Relaxed structures from a DFT study of these cases:
- atomic N on the Co/Si-terminated CoSi(100) surface; 1.3 N atoms/nm²
- subsurface interstitial N under the Co/Si-terminated CoSi(100) surface; 1.3 N atoms/nm²
- inward diffusion of N at the Co/Si-terminated CoSi(100) surface; 1.3 N atoms/nm²
- outward diffusion of N at the Co/Si-terminated CoSi(100) surface; 1.3 N atoms/nm²
- the transition state for diffusion of N into the Co/Si-terminated CoSi(100) surface; 1.3 N atoms/nm²

They can include metastable forms, forms that only their symmetry keeps from distorting, and reference structures, such as a clean host or a free molecule. Many lattices were held, and may come from another functional. Learned potentials proposed many of the starting structures, and made any amorphous part.

A slab (40 Co, 1 N and 40 Si atoms), relaxed in rev-vdW-DF2 with the first 24 atoms held:
81
Lattice="8.833 0 0 0 8.833 0 0 0 23.3" pbc="T T F"
Co 3.776 1.568 5.5
Co 8.193 1.568 5.5
Co 3.776 5.985 5.5
Co 8.193 5.985 5.5
Si 2.903 3.722 5.555
Si 7.319 3.722 5.555
Si 2.903 8.139 5.555
Si 7.319 8.139 5.555
Si 1.514 1.514 6.374
Si 5.93 1.514 6.374
Co 0.64 3.776 6.428
Co 5.056 3.776 6.428
Si 1.514 5.93 6.374
Si 5.93 5.93 6.374
Co 0.64 8.193 6.428
Co 5.056 8.193 6.428
Co 2.848 2.848 7.708
Co 7.265 2.848 7.708
Co 2.848 7.265 7.708
Co 7.265 7.265 7.708
Si 3.722 0.695 7.763
Si 8.139 0.695 7.763
Si 3.722 5.111 7.763
Si 8.139 5.111 7.763
Co 1.574 0.632 8.632
Co 5.992 0.632 8.634
Si 0.686 2.891 8.566
Si 5.106 2.891 8.566
Co 1.576 5.048 8.631
Co 5.994 5.046 8.634
Si 0.687 7.311 8.565
Si 5.106 7.309 8.565
Co 3.78 1.552 9.919
Co 8.189 1.554 9.926
Co 3.781 5.97 9.917
Co 8.193 5.976 9.92
Si 2.905 3.706 9.969
Si 7.319 3.707 9.979
Si 2.901 8.125 9.969
Si 7.318 8.129 9.977
Si 1.508 1.503 10.785
Si 5.933 1.504 10.796
Co 0.643 3.758 10.829
Co 5.059 3.753 10.835
Si 1.516 5.924 10.777
Si 5.933 5.917 10.786
Co 0.635 8.181 10.836
Co 5.057 8.173 10.832
Co 2.846 2.829 12.117
Co 7.265 2.847 12.146
Co 2.842 7.251 12.116
Co 7.255 7.258 12.129
Si 3.712 0.662 12.18
Si 8.129 0.675 12.213
Si 3.727 5.083 12.178
Si 8.15 5.107 12.178
Co 5.979 0.629 13.02
Co 1.561 0.653 13.013
Si 0.705 2.908 13.002
Si 5.114 2.874 13.01
Co 5.998 5.045 13.011
Co 1.583 5.073 12.989
Si 0.691 7.311 12.996
Si 5.111 7.295 12.992
Co 3.7 1.543 14.299
Co 8.161 1.613 14.334
Co 3.737 5.969 14.294
Co 8.143 5.985 14.324
Si 2.921 3.729 14.493
Si 7.386 3.83 14.527
Si 2.869 8.127 14.524
Si 7.286 8.145 14.585
Co 0.767 3.791 15.115
Co 5.07 3.802 15.124
Co 5.052 8.107 15.14
Co 0.665 8.201 15.103
Si 1.492 1.571 15.182
Si 1.482 6.015 15.153
Si 5.899 5.988 15.181
Si 5.713 1.373 15.251
N 6.698 2.702 15.721

A slab (40 Co, 1 N and 40 Si atoms), relaxed in rev-vdW-DF2 with the first 24 atoms held:
81
Lattice="8.833 0 0 0 8.833 0 0 0 23.3" pbc="T T F"
Co 3.776 1.568 5.5
Co 8.193 1.568 5.5
Co 3.776 5.985 5.5
Co 8.193 5.985 5.5
Si 2.903 3.722 5.555
Si 7.319 3.722 5.555
Si 2.903 8.139 5.555
Si 7.319 8.139 5.555
Si 1.514 1.514 6.374
Si 5.93 1.514 6.374
Co 0.64 3.776 6.428
Co 5.056 3.776 6.428
Si 1.514 5.93 6.374
Si 5.93 5.93 6.374
Co 0.64 8.193 6.428
Co 5.056 8.193 6.428
Co 2.848 2.848 7.708
Co 7.265 2.848 7.708
Co 2.848 7.265 7.708
Co 7.265 7.265 7.708
Si 3.722 0.695 7.763
Si 8.139 0.695 7.763
Si 3.722 5.111 7.763
Si 8.139 5.111 7.763
Co 1.576 0.634 8.632
Co 5.992 0.63 8.634
Si 0.684 2.892 8.567
Si 5.106 2.89 8.565
Co 1.576 5.047 8.63
Co 5.992 5.046 8.628
Si 0.688 7.311 8.564
Si 5.105 7.311 8.566
Co 3.786 1.551 9.924
Co 8.192 1.55 9.931
Co 3.783 5.972 9.917
Co 8.195 5.969 9.915
Si 2.903 3.707 9.965
Si 7.321 3.709 9.977
Si 2.907 8.128 9.974
Si 7.322 8.127 9.971
Si 1.512 1.503 10.786
Si 5.938 1.493 10.803
Co 0.639 3.769 10.832
Co 5.059 3.755 10.828
Si 1.508 5.926 10.778
Si 5.933 5.913 10.779
Co 0.641 8.183 10.827
Co 5.062 8.181 10.85
Co 2.842 2.836 12.107
Co 7.245 2.84 12.125
Co 2.833 7.243 12.11
Co 7.243 7.25 12.099
Si 3.737 0.668 12.202
Si 8.122 0.654 12.222
Si 3.718 5.082 12.176
Si 8.141 5.106 12.216
Co 1.595 0.652 13.006
Si 0.703 2.908 12.985
Si 5.106 2.881 12.991
Co 5.993 5.045 13.007
Co 1.564 5.077 13.006
Si 0.673 7.329 12.996
Si 5.123 7.279 13.005
Co 5.992 0.597 13.093
Co 3.741 1.573 14.308
Co 8.19 1.622 14.275
Co 3.714 5.956 14.285
Co 8.111 6.064 14.359
Si 2.889 3.726 14.515
Si 2.884 8.124 14.492
Si 7.308 3.761 14.558
Si 7.336 8.271 14.924
Co 0.679 3.817 15.102
Co 5.077 3.768 15.111
Co 0.727 8.229 15.101
Si 1.496 1.615 15.153
Si 5.895 1.648 15.245
Si 5.874 5.933 15.164
Si 1.467 6.016 15.158
Co 4.999 8.072 15.169
N 6.273 0.195 16.164

A slab (40 Co, 1 N and 40 Si atoms), relaxed in rev-vdW-DF2 with the first 24 atoms held:
81
Lattice="8.833 0 0 0 8.833 0 0 0 23.3" pbc="T T F"
Co 3.776 1.568 5.5
Co 8.193 1.568 5.5
Co 3.776 5.985 5.5
Co 8.193 5.985 5.5
Si 2.903 3.722 5.555
Si 7.319 3.722 5.555
Si 2.903 8.139 5.555
Si 7.319 8.139 5.555
Si 1.514 1.514 6.374
Si 5.93 1.514 6.374
Co 0.64 3.776 6.428
Co 5.056 3.776 6.428
Si 1.514 5.93 6.374
Si 5.93 5.93 6.374
Co 0.64 8.193 6.428
Co 5.056 8.193 6.428
Co 2.848 2.848 7.708
Co 7.265 2.848 7.708
Co 2.848 7.265 7.708
Co 7.265 7.265 7.708
Si 3.722 0.695 7.763
Si 8.139 0.695 7.763
Si 3.722 5.111 7.763
Si 8.139 5.111 7.763
Co 1.576 0.634 8.638
Co 5.989 0.633 8.627
Si 0.692 2.896 8.566
Si 5.098 2.894 8.565
Co 5.992 5.047 8.633
Co 1.577 5.051 8.632
Si 0.691 7.311 8.564
Si 5.105 7.308 8.563
Co 3.763 1.552 9.937
Co 8.194 1.558 9.911
Co 3.785 5.967 9.918
Co 8.197 5.974 9.919
Si 2.899 3.714 9.977
Si 7.323 3.719 9.968
Si 2.903 8.123 9.98
Si 7.323 8.122 9.967
Si 1.489 1.509 10.811
Si 5.966 1.519 10.751
Co 0.641 3.776 10.83
Co 5.055 3.759 10.832
Si 1.513 5.924 10.789
Si 5.927 5.915 10.792
Co 0.642 8.176 10.842
Co 5.076 8.171 10.831
Si 3.891 0.792 12.125
Co 2.828 2.84 12.138
Co 7.235 2.863 12.121
Co 2.862 7.207 12.098
Co 7.265 7.246 12.117
Si 8.106 0.692 12.166
Si 3.732 5.077 12.217
Si 8.133 5.093 12.199
Co 6.017 0.654 13.019
Si 0.647 2.949 13.016
Si 5.114 2.902 13.025
Co 1.572 5.068 13.029
Co 5.987 5.055 13.032
Si 0.657 7.296 13.008
Si 5.154 7.29 13.038
Co 1.359 0.756 13.096
N 2.965 8.754 13.352
Co 3.707 1.569 14.328
Co 8.102 1.601 14.317
Co 8.128 5.98 14.333
Co 3.755 5.948 14.362
Si 7.32 8.16 14.526
Si 2.86 3.732 14.589
Si 7.282 3.745 14.587
Si 2.921 8.052 14.993
Co 5.065 3.75 15.132
Co 0.66 8.205 15.149
Si 5.896 1.584 15.206
Co 0.652 3.8 15.151
Si 1.463 5.985 15.17
Si 5.904 5.96 15.215
Co 5.157 8.184 15.19
Si 1.385 1.616 15.276

A slab (40 Co, 1 N and 40 Si atoms), relaxed in rev-vdW-DF2 with the first 24 atoms held:
81
Lattice="8.833 0 0 0 8.833 0 0 0 23.3" pbc="T T F"
Co 3.776 1.568 5.5
Co 8.193 1.568 5.5
Co 3.776 5.985 5.5
Co 8.193 5.985 5.5
Si 2.903 3.722 5.555
Si 7.319 3.722 5.555
Si 2.903 8.139 5.555
Si 7.319 8.139 5.555
Si 1.514 1.514 6.374
Si 5.93 1.514 6.374
Co 0.64 3.776 6.428
Co 5.056 3.776 6.428
Si 1.514 5.93 6.374
Si 5.93 5.93 6.374
Co 0.64 8.193 6.428
Co 5.056 8.193 6.428
Co 2.848 2.848 7.708
Co 7.265 2.848 7.708
Co 2.848 7.265 7.708
Co 7.265 7.265 7.708
Si 3.722 0.695 7.763
Si 8.139 0.695 7.763
Si 3.722 5.111 7.763
Si 8.139 5.111 7.763
Co 1.576 0.628 8.634
Co 5.992 0.629 8.633
Si 0.687 2.896 8.561
Si 5.105 2.894 8.563
Co 1.579 5.049 8.632
Co 5.989 5.049 8.638
Si 0.688 7.306 8.566
Si 5.104 7.309 8.566
Co 3.786 1.562 9.922
Co 8.194 1.552 9.915
Co 3.778 5.977 9.932
Co 8.192 5.969 9.921
Si 2.911 3.718 9.972
Si 7.316 3.705 9.969
Si 2.909 8.134 9.973
Si 7.32 8.123 9.975
Si 1.516 1.525 10.761
Si 5.943 1.503 10.783
Co 0.64 3.762 10.818
Co 5.057 3.762 10.837
Si 1.517 5.909 10.787
Si 5.925 5.919 10.797
Co 5.056 8.176 10.841
Co 0.643 8.173 10.85
Co 7.26 2.834 12.125
Co 2.858 2.861 12.12
Co 2.857 7.237 12.119
Co 7.25 7.246 12.124
Si 3.799 0.729 12.203
Si 8.167 0.682 12.195
Si 3.735 5.079 12.233
Si 8.119 5.052 12.189
Si 0.628 7.165 12.936
Co 6.022 0.648 13.02
Co 1.642 0.77 12.953
Si 0.688 2.906 13.014
Si 5.123 2.898 13.019
Co 1.568 5.014 13.027
Co 5.993 5.059 13.036
Si 5.101 7.327 13.034
N 2.025 7.981 13.736
Co 8.162 1.555 14.319
Co 8.166 5.947 14.325
Co 3.742 1.586 14.351
Co 3.76 5.951 14.373
Si 7.32 3.714 14.545
Si 7.328 8.134 14.541
Si 2.889 3.731 14.613
Co 5.117 3.788 15.125
Co 0.661 8.181 15.129
Co 5.15 8.211 15.128
Si 1.481 1.583 15.234
Si 5.921 1.599 15.173
Co 0.665 3.724 15.174
Si 5.928 5.998 15.193
Si 2.968 8.169 15.226
Si 1.457 5.865 15.276

A slab (40 Co, 1 N and 40 Si atoms), relaxed in rev-vdW-DF2 with the first 24 atoms held:
81
Lattice="8.833 0 0 0 8.833 0 0 0 23.3" pbc="T T F"
Co 3.776 1.568 5.5
Co 8.193 1.568 5.5
Co 3.776 5.985 5.5
Co 8.193 5.985 5.5
Si 2.903 3.722 5.555
Si 7.319 3.722 5.555
Si 2.903 8.139 5.555
Si 7.319 8.139 5.555
Si 1.514 1.514 6.374
Si 5.93 1.514 6.374
Co 0.64 3.776 6.428
Co 5.056 3.776 6.428
Si 1.514 5.93 6.374
Si 5.93 5.93 6.374
Co 0.64 8.193 6.428
Co 5.056 8.193 6.428
Co 2.848 2.848 7.708
Co 7.265 2.848 7.708
Co 2.848 7.265 7.708
Co 7.265 7.265 7.708
Si 3.722 0.695 7.763
Si 8.139 0.695 7.763
Si 3.722 5.111 7.763
Si 8.139 5.111 7.763
Co 1.577 0.635 8.64
Co 5.991 0.63 8.626
Si 0.69 2.892 8.564
Si 5.101 2.892 8.564
Co 1.577 5.047 8.637
Co 5.992 5.048 8.628
Si 0.694 7.311 8.567
Si 5.1 7.31 8.562
Co 8.2 1.549 9.916
Co 3.77 1.557 9.928
Co 3.772 5.976 9.918
Co 8.203 5.975 9.917
Si 2.894 3.707 9.987
Si 7.329 3.711 9.962
Si 2.894 8.126 9.979
Si 7.327 8.128 9.967
Si 1.516 1.52 10.807
Si 5.934 1.496 10.764
Co 0.645 3.753 10.832
Co 5.059 3.774 10.828
Si 1.503 5.908 10.812
Si 5.947 5.935 10.758
Co 0.643 8.179 10.845
Co 5.051 8.18 10.827
Co 7.27 2.824 12.092
Co 2.827 7.237 12.13
Co 7.256 7.257 12.118
Si 3.701 0.664 12.202
Si 8.134 0.669 12.198
Co 2.856 2.86 12.162
Si 3.793 5.139 12.176
Si 8.152 5.092 12.184
Si 5.141 2.823 12.926
Co 1.552 0.645 13.023
Co 5.974 0.64 13.006
Si 0.646 2.883 13.033
Co 6.027 5.078 12.98
Si 0.679 7.305 13.021
Si 5.113 7.315 12.994
Co 1.504 5.074 13.106
N 3.189 4.246 13.723
Co 8.066 1.573 14.332
Co 8.091 5.983 14.32
Co 3.713 6.054 14.322
Co 3.683 1.511 14.351
Si 7.274 8.146 14.534
Si 7.202 3.742 14.561
Si 2.837 8.158 14.612
Co 4.916 3.842 14.913
Co 0.621 8.17 15.148
Co 5.068 8.201 15.111
Si 1.378 1.514 15.181
Si 5.826 1.607 15.163
Co 0.553 3.77 15.174
Si 5.879 6.018 15.182
Si 2.753 3.542 15.348
Si 1.371 5.999 15.261

A slab (40 Co, 1 N and 40 Si atoms), relaxed in rev-vdW-DF2 with the first 24 atoms held:
81
Lattice="8.833 0 0 0 8.833 0 0 0 23.3" pbc="T T F"
Co 3.776 1.568 5.5
Co 8.193 1.568 5.5
Co 3.776 5.985 5.5
Co 8.193 5.985 5.5
Si 2.903 3.722 5.555
Si 7.319 3.722 5.555
Si 2.903 8.139 5.555
Si 7.319 8.139 5.555
Si 1.514 1.514 6.374
Si 5.93 1.514 6.374
Co 0.64 3.776 6.428
Co 5.056 3.776 6.428
Si 1.514 5.93 6.374
Si 5.93 5.93 6.374
Co 0.64 8.193 6.428
Co 5.056 8.193 6.428
Co 2.848 2.848 7.708
Co 7.265 2.848 7.708
Co 2.848 7.265 7.708
Co 7.265 7.265 7.708
Si 3.722 0.695 7.763
Si 8.139 0.695 7.763
Si 3.722 5.111 7.763
Si 8.139 5.111 7.763
Co 1.576 0.619 8.629
Co 5.996 0.619 8.636
Si 0.686 2.903 8.553
Si 5.117 2.907 8.567
Co 5.998 5.048 8.645
Co 1.571 5.059 8.634
Si 0.685 7.304 8.566
Si 5.106 7.306 8.568
Co 3.823 1.581 9.861
Co 8.141 1.566 9.914
Co 3.795 5.964 9.931
Co 8.209 5.957 9.94
Si 2.912 3.75 9.988
Si 7.317 3.72 9.997
Si 2.923 8.095 9.978
Si 7.321 8.12 9.98
Si 1.404 1.535 10.696
Si 5.92 1.505 10.816
Co 0.686 3.739 10.847
Si 1.524 5.929 10.809
Si 5.953 5.923 10.802
Co 0.638 8.19 10.833
Co 5.053 3.775 10.874
Co 5.088 8.15 10.854
N 2.884 1.448 11.61
Co 7.299 7.276 12.139
Si 8.165 0.709 12.215
Co 7.253 2.866 12.155
Si 8.168 5.115 12.211
Co 2.864 7.229 12.168
Si 3.783 5.163 12.266
Co 2.849 3.108 12.364
Si 3.874 0.391 12.548
Si 0.72 7.36 13.032
Co 1.6 0.728 13.06
Co 6.024 0.694 13.057
Si 5.118 2.938 13.083
Si 0.643 2.982 13.07
Co 1.569 5.129 13.084
Co 6.036 5.081 13.056
Si 5.227 7.25 13.071
Co 8.157 1.61 14.349
Co 8.173 6.03 14.335
Co 3.75 6.04 14.405
Co 3.752 1.616 14.461
Si 7.329 3.783 14.595
Si 7.331 8.191 14.586
Si 2.917 3.821 14.695
Si 2.896 8.195 14.746
Co 5.132 8.239 15.138
Co 0.688 8.273 15.133
Si 1.477 1.646 15.245
Co 0.687 3.847 15.192
Co 5.134 3.832 15.201
Si 1.475 6.066 15.24
Si 5.929 1.628 15.251
Si 5.934 6.033 15.251

A slab (40 Co, 1 N and 40 Si atoms), relaxed in rev-vdW-DF2 with the first 24 atoms held:
81
Lattice="8.833 0 0 0 8.833 0 0 0 23.3" pbc="T T F"
Co 3.776 1.568 5.5
Co 8.193 1.568 5.5
Co 3.776 5.985 5.5
Co 8.193 5.985 5.5
Si 2.903 3.722 5.555
Si 7.319 3.722 5.555
Si 2.903 8.139 5.555
Si 7.319 8.139 5.555
Si 1.514 1.514 6.374
Si 5.93 1.514 6.374
Co 0.64 3.776 6.428
Co 5.056 3.776 6.428
Si 1.514 5.93 6.374
Si 5.93 5.93 6.374
Co 0.64 8.193 6.428
Co 5.056 8.193 6.428
Co 2.848 2.848 7.708
Co 7.265 2.848 7.708
Co 2.848 7.265 7.708
Co 7.265 7.265 7.708
Si 3.722 0.695 7.763
Si 8.139 0.695 7.763
Si 3.722 5.111 7.763
Si 8.139 5.111 7.763
Co 1.576 0.621 8.648
Co 5.97 0.641 8.632
Si 0.685 2.881 8.576
Si 5.098 2.873 8.57
Si 0.719 7.268 8.574
Si 5.084 7.303 8.554
Co 1.567 5.035 8.654
Co 5.986 5.011 8.653
Si 7.547 8.249 9.756
Co 3.77 1.532 9.937
Co 3.757 5.942 9.934
Co 8.214 1.536 9.98
Si 2.888 3.676 9.999
Si 7.323 3.689 10.022
Co 8.213 5.95 10.002
Si 2.894 8.104 10.002
Si 1.539 1.487 10.835
Si 5.942 1.462 10.829
N 6.718 7.193 10.81
Co 0.645 3.736 10.883
Co 5.04 3.659 10.87
Si 5.796 5.74 10.857
Si 1.532 5.883 10.851
Co 0.698 8.153 10.907
Co 4.989 8.192 10.898
Co 2.862 2.81 12.177
Co 7.286 2.782 12.189
Co 2.868 7.202 12.187
Si 8.187 0.625 12.299
Si 3.744 0.656 12.258
Si 3.729 5.041 12.268
Si 8.185 5.003 12.33
Co 7.427 7.215 12.487
Co 1.621 0.627 13.091
Co 6.018 0.603 13.092
Si 0.724 2.851 13.075
Si 5.14 2.851 13.065
Co 1.603 5.025 13.108
Co 6.008 5.053 13.064
Si 0.796 7.279 13.142
Si 5.107 7.28 13.11
Co 3.764 1.533 14.382
Co 8.177 1.534 14.409
Co 3.75 5.94 14.403
Co 8.192 5.924 14.463
Si 2.924 3.695 14.62
Si 7.34 3.695 14.642
Si 2.94 8.123 14.617
Si 7.358 8.136 14.706
Si 5.921 1.557 15.248
Co 0.716 3.748 15.194
Co 5.127 3.756 15.166
Co 0.742 8.177 15.234
Co 5.132 8.171 15.217
Si 1.514 1.561 15.254
Si 1.519 5.954 15.298
Si 5.921 5.967 15.256

A slab (40 Co, 1 N and 40 Si atoms), relaxed in rev-vdW-DF2 with the first 24 atoms held:
81
Lattice="8.833 0 0 0 8.833 0 0 0 23.3" pbc="T T F"
Co 3.776 1.568 5.5
Co 8.193 1.568 5.5
Co 3.776 5.985 5.5
Co 8.193 5.985 5.5
Si 2.903 3.722 5.555
Si 7.319 3.722 5.555
Si 2.903 8.139 5.555
Si 7.319 8.139 5.555
Si 1.514 1.514 6.374
Si 5.93 1.514 6.374
Co 0.64 3.776 6.428
Co 5.056 3.776 6.428
Si 1.514 5.93 6.374
Si 5.93 5.93 6.374
Co 0.64 8.193 6.428
Co 5.056 8.193 6.428
Co 2.848 2.848 7.708
Co 7.265 2.848 7.708
Co 2.848 7.265 7.708
Co 7.265 7.265 7.708
Si 3.722 0.695 7.763
Si 8.139 0.695 7.763
Si 3.722 5.111 7.763
Si 8.139 5.111 7.763
Si 0.699 7.303 8.534
Co 1.581 0.623 8.646
Co 5.97 0.654 8.618
Si 0.69 2.889 8.569
Si 5.106 2.893 8.57
Si 5.099 7.305 8.562
Co 6.002 5.04 8.65
Co 1.573 5.052 8.672
Co 3.789 1.532 9.933
Co 8.202 1.55 9.933
Co 3.796 5.951 9.937
Co 8.155 6.022 9.888
Si 7.261 8.183 9.926
Si 2.929 3.668 9.978
Si 7.336 3.709 10.001
Si 2.911 8.102 9.98
Si 1.54 1.487 10.805
Si 5.934 1.499 10.808
Co 5.081 3.731 10.849
Si 5.903 5.897 10.817
Co 0.629 8.181 10.786
Co 5.053 8.171 10.841
Co 0.66 3.705 10.871
Si 1.619 5.787 10.854
N 0.007 6.535 11.627
Co 2.888 2.792 12.146
Co 2.916 7.204 12.137
Co 7.183 7.319 12.098
Si 3.747 0.64 12.229
Si 8.165 0.68 12.223
Co 7.295 2.812 12.152
Si 3.796 5.04 12.26
Si 8.227 4.944 12.437
Co 1.583 0.562 13.026
Co 6.019 0.623 13.049
Si 5.153 2.869 13.045
Si 0.766 2.808 13.059
Co 1.692 4.951 13.142
Co 6.053 5.045 13.051
Si 5.113 7.29 13.06
Si 0.888 7.205 13.175
Co 3.775 1.521 14.346
Co 8.185 1.518 14.358
Co 3.777 5.951 14.389
Co 8.201 5.93 14.477
Si 2.948 3.674 14.639
Si 2.948 8.141 14.641
Si 7.357 8.118 14.59
Si 7.346 3.681 14.668
Si 1.522 1.502 15.23
Si 5.93 1.545 15.217
Co 0.727 3.691 15.183
Co 5.144 3.75 15.162
Si 5.923 5.969 15.234
Co 0.725 8.138 15.192
Co 5.15 8.176 15.166
Si 1.535 5.909 15.327

A slab (40 Co, 1 N and 40 Si atoms), relaxed in rev-vdW-DF2 with the first 24 atoms held:
81
Lattice="8.833 0 0 0 8.833 0 0 0 23.3" pbc="T T F"
Co 3.776 1.568 5.5
Co 8.193 1.568 5.5
Co 3.776 5.985 5.5
Co 8.193 5.985 5.5
Si 2.903 3.722 5.555
Si 7.319 3.722 5.555
Si 2.903 8.139 5.555
Si 7.319 8.139 5.555
Si 1.514 1.514 6.374
Si 5.93 1.514 6.374
Co 0.64 3.776 6.428
Co 5.056 3.776 6.428
Si 1.514 5.93 6.374
Si 5.93 5.93 6.374
Co 0.64 8.193 6.428
Co 5.056 8.193 6.428
Co 2.848 2.848 7.708
Co 7.265 2.848 7.708
Co 2.848 7.265 7.708
Co 7.265 7.265 7.708
Si 3.722 0.695 7.763
Si 8.139 0.695 7.763
Si 3.722 5.111 7.763
Si 8.139 5.111 7.763
Co 1.576 0.635 8.631
Co 5.992 0.632 8.632
Si 0.688 2.893 8.566
Si 5.104 2.892 8.565
Co 1.574 5.048 8.639
Co 5.995 5.044 8.628
Si 0.688 7.31 8.568
Si 5.105 7.308 8.567
Co 3.774 1.558 9.922
Co 8.193 1.556 9.922
Co 3.781 5.963 9.92
Co 8.198 5.966 9.924
Si 2.906 3.715 9.98
Si 7.322 3.708 9.974
Si 2.905 8.125 9.958
Si 7.324 8.124 9.966
Si 1.512 1.509 10.786
Si 5.931 1.503 10.785
Co 0.643 3.763 10.842
Co 5.063 3.755 10.831
Si 1.509 5.913 10.801
Si 5.93 5.913 10.775
Co 0.646 8.185 10.83
Co 5.058 8.176 10.828
Co 2.836 2.843 12.132
Co 7.255 2.846 12.131
Co 2.821 7.248 12.083
Co 7.287 7.241 12.106
Si 3.71 0.698 12.178
Si 8.136 0.666 12.186
Si 3.723 5.06 12.232
Si 8.143 5.084 12.212
Co 5.986 0.618 13
Co 1.549 0.676 13.026
Si 0.684 2.897 13.009
Si 5.128 2.886 13.007
Co 5.952 5.088 13.026
Si 0.697 7.319 13.021
Si 5.164 7.273 12.959
Co 1.584 5.059 13.059
N 3.634 7.361 13.918
Co 8.118 1.539 14.298
Co 3.75 1.588 14.315
Co 8.143 5.975 14.331
Si 7.286 3.712 14.526
Co 3.686 5.66 14.591
Si 7.264 8.136 14.577
Si 2.848 3.61 14.651
Si 2.753 8.501 14.915
Co 5.127 3.695 15.145
Co 0.622 3.804 15.123
Co 0.629 8.184 15.146
Co 5.053 8.189 15.074
Si 5.913 1.525 15.195
Si 1.355 1.642 15.226
Si 5.956 5.929 15.226
Si 1.424 5.996 15.233

A slab (40 Co, 1 N and 40 Si atoms), relaxed in rev-vdW-DF2 with the first 24 atoms held:
81
Lattice="8.833 0 0 0 8.833 0 0 0 23.3" pbc="T T F"
Co 3.776 1.568 5.5
Co 8.193 1.568 5.5
Co 3.776 5.985 5.5
Co 8.193 5.985 5.5
Si 2.903 3.722 5.555
Si 7.319 3.722 5.555
Si 2.903 8.139 5.555
Si 7.319 8.139 5.555
Si 1.514 1.514 6.374
Si 5.93 1.514 6.374
Co 0.64 3.776 6.428
Co 5.056 3.776 6.428
Si 1.514 5.93 6.374
Si 5.93 5.93 6.374
Co 0.64 8.193 6.428
Co 5.056 8.193 6.428
Co 2.848 2.848 7.708
Co 7.265 2.848 7.708
Co 2.848 7.265 7.708
Co 7.265 7.265 7.708
Si 3.722 0.695 7.763
Si 8.139 0.695 7.763
Si 3.722 5.111 7.763
Si 8.139 5.111 7.763
Co 1.575 0.634 8.63
Co 5.994 0.633 8.631
Si 0.688 2.893 8.568
Si 5.104 2.892 8.566
Co 1.574 5.045 8.632
Co 5.995 5.047 8.633
Si 0.687 7.31 8.567
Si 5.107 7.31 8.563
Co 3.779 1.552 9.923
Co 8.197 1.559 9.919
Co 3.787 5.966 9.91
Co 8.191 5.973 9.921
Si 2.901 3.706 9.975
Si 7.321 3.712 9.979
Si 2.905 8.127 9.964
Si 7.321 8.128 9.978
Si 1.517 1.498 10.792
Si 5.929 1.513 10.785
Co 0.635 3.764 10.845
Co 5.06 3.764 10.827
Si 1.503 5.918 10.78
Si 5.932 5.923 10.794
Co 0.639 8.174 10.838
Co 5.063 8.184 10.819
Co 2.851 2.83 12.125
Co 7.262 2.848 12.134
Co 2.83 7.239 12.075
Co 7.261 7.253 12.132
Si 3.709 0.631 12.225
Si 8.153 0.677 12.188
Si 3.723 5.092 12.179
Si 8.135 5.108 12.22
Co 1.567 0.644 13.002
Co 6.011 0.672 13.003
Si 0.701 2.886 12.997
Si 5.099 2.907 12.988
Co 1.577 5.062 13.007
Si 0.737 7.32 13.047
Si 5.084 7.333 12.977
Co 5.974 5.103 13.061
Co 3.735 1.547 14.311
Co 8.179 1.552 14.325
Co 3.694 5.962 14.308
Co 8.109 6 14.371
Si 2.891 3.701 14.514
Si 7.33 3.729 14.519
Si 7.357 8.162 14.511
Co 5.143 8.344 15.035
Si 1.517 1.557 15.14
Si 5.94 1.654 15.133
Co 0.69 3.758 15.124
Co 5.098 3.793 15.101
Si 1.432 5.948 15.161
Co 0.747 8.174 15.191
Si 5.81 6.019 15.31
Si 2.982 7.967 15.34
N 4.375 6.901 16.041

A slab (40 Co, 1 N and 40 Si atoms), relaxed in rev-vdW-DF2 with the first 24 atoms held:
81
Lattice="8.833 0 0 0 8.833 0 0 0 23.3" pbc="T T F"
Co 3.776 1.568 5.5
Co 8.193 1.568 5.5
Co 3.776 5.985 5.5
Co 8.193 5.985 5.5
Si 2.903 3.722 5.555
Si 7.319 3.722 5.555
Si 2.903 8.139 5.555
Si 7.319 8.139 5.555
Si 1.514 1.514 6.374
Si 5.93 1.514 6.374
Co 0.64 3.776 6.428
Co 5.056 3.776 6.428
Si 1.514 5.93 6.374
Si 5.93 5.93 6.374
Co 0.64 8.193 6.428
Co 5.056 8.193 6.428
Co 2.848 2.848 7.708
Co 7.265 2.848 7.708
Co 2.848 7.265 7.708
Co 7.265 7.265 7.708
Si 3.722 0.695 7.763
Si 8.139 0.695 7.763
Si 3.722 5.111 7.763
Si 8.139 5.111 7.763
Si 0.685 2.853 8.524
Si 0.661 7.323 8.549
Co 1.577 0.622 8.623
Co 5.996 0.63 8.647
Si 5.095 2.899 8.566
Co 1.575 5.046 8.62
Si 5.109 7.31 8.573
Co 5.989 5.058 8.655
Co 8.154 1.534 9.925
Co 3.791 1.572 9.938
Co 8.186 5.947 9.938
Co 3.776 5.976 9.941
Si 2.878 3.701 9.984
Si 7.246 3.664 9.978
Si 7.307 8.125 10.013
Si 2.973 8.211 9.971
Si 1.653 6.218 10.607
Co 0.593 3.548 10.717
Si 1.537 1.482 10.798
Si 5.923 1.523 10.825
Si 5.927 5.926 10.837
Co 0.633 8.238 10.846
Co 5.028 3.773 10.86
Co 5.067 8.194 10.868
N 0.547 5.217 11.446
Si 3.724 0.717 12.24
Si 8.129 0.703 12.245
Co 2.811 2.87 12.158
Co 7.267 2.886 12.182
Si 3.689 5.126 12.236
Co 2.848 7.327 12.184
Co 7.225 7.288 12.202
Si 7.983 5.073 12.449
Co 1.566 0.701 13.071
Co 5.979 0.708 13.063
Si 0.677 2.893 13.074
Si 5.081 2.934 13.051
Co 5.889 5.111 13.102
Si 0.683 7.394 13.085
Si 5.084 7.364 13.064
Co 1.59 5.099 13.15
Co 3.704 1.617 14.359
Co 8.109 1.603 14.386
Co 3.696 6.043 14.384
Co 8.123 6.044 14.437
Si 2.866 3.778 14.608
Si 2.869 8.21 14.603
Si 7.284 8.208 14.612
Si 7.27 3.774 14.694
Si 1.451 1.636 15.24
Si 5.854 1.63 15.234
Co 0.647 3.831 15.185
Co 5.059 3.83 15.179
Co 0.658 8.271 15.19
Co 5.07 8.258 15.174
Si 1.453 6.068 15.278
Si 5.835 6.051 15.266
